| crystal | symmetry | system | theory | remark | result |
|---|---|---|---|---|---|
| orthorhombic Fe3Pt4Ga | Pmmm | - | LDA | - | volume per atom 13.3 Å^3/atom |
| tetragonal Fe2CoNi | I4/mmm | - | PBEsol | - | E_form 0.01 eV/atom |
| trigonal Al3Se2S | P3m1 | - | SG4 | doubtful: it includes the strain energy of another functional's geometry | E_form -0.66 eV/atom |
| Ti4CdAg | Pmmn | - | r²SCAN | without LO-TO splitting | maximum zone-center phonon frequency (no LO-TO splitting) 282 cm^-1 |
| SnGe4S3Te2 | R3m | +2.4% biaxial strain in the (0001) plane, other dimensions held | TPSS | - | average electron effective mass 0.29 mₑ |
| orthorhombic Ru2AgCu3 | Amm2 | +1.5% uniaxial strain along [001] | r²SCAN | - | volume per atom 13.5 Å^3/atom |
| monoclinic PdTeO3 | P2_1/m | +1% biaxial strain in the (001) plane | r2SCAN+rVV10 | - | energy at which optical absorption first reaches 10 per micrometre 2.113 eV; reflectance at 589 nm 25.00 %; index of refraction n for 589 nm light 2.918; k at 589 nm 0.460; index of refraction n for 193 nm light 1.898; k at 193 nm 1.347 |
| trigonal Nb2Sn3SSe9 | P3m1 | +3% biaxial strain in the (0001) plane | LDA | - | density of states within about 0.4 eV of the Fermi energy 0.361 states/eV per atom |
| rhombohedral ordered AlP0.4As0.2Sb0.4 | R3m | R3m order with 21% unlike pairs | M06 | - | calculated bandgap energy 1.59 eV |
| C10H10Ru | Pnma | +3% shear strain between [100] and [001] | HSE06+D3 | - | average nearest-neighbor distance 1.131 Å; shortest Ru–neighbor distance in the first coordination shell 2.168 Å; maximum distance from Ru to its first-shell neighbors 2.180 Å |
| SrSnSb2O8 | C2/m | - | SOGGA11-X | - | calculated minimum direct energy gap 5.397 eV |
| Hf7Te | Fm-3m | - | AM05 | - | density of states within about 0.2 eV of the Fermi energy 1.195 states/eV per atom |
| orthorhombic FeCo5Ga6 | Immm | - | PET-OMat-S (machine-learned potential) | - | G_H 75.63 GPa; aggregate Young's modulus Y (VRH) 197.9 GPa; Poisson's ratio from the Hill-averaged bulk and shear moduli 0.309; v_L (polycrystal) 5.548 km/s; transverse elastic wave velocity in the polycrystal 2.918 km/s; Θ_D (elastic) 424.6 K |
| trigonal Hf2W7 | P-3m1 | - | r²SCAN | - | unit-cell parameter a 4.563 Å; unit cell dimension c 8.366 Å; density ρ 18.09 g/cm³; average nearest-neighbor distance 2.725 Å |
| cubic ordered HgS0.25Te0.75 | P-43m | - | SevenNet-l3i5+D3(BJ) (machine-learned potential) | - | lowest zone-center optical phonon frequency (negative if imaginary) -25.95 cm^-1 |
| tetragonal Cr2PtPdNi2 | P4/mmm | - | SCAN | not the ground state; doubtful: it includes the strain energy of another functional's geometry | E_form 0.08 eV/atom |